interstitial H near the interface of Al2O3 on In-terminated InAs(001), 0.1 Å into the amorphous Al2O3 from interface 2, the lower cation-terminated (001) face of InAs against Al2O3, bonded to 1 O at charge +1, bonded to 1 O at charge -1
functional: HSE06
remark: one site in one model; one charge is only metastable; includes a wider rearrangement of the stack; the H stays a proton, with its electrons on the stack's own atoms; a charge may be bound only by the small cell; an unsure charge correction; this method missed its lab check; includes rebonding
position of the vertical 0 → +1 level above the top of the valence band of InAs: 0.32 eV
ionic relaxation energy in charge state +1 after a vertical transition from charge state 0: 0.47 eV
ΔQ (+1/0): 5.6 amu^½ Å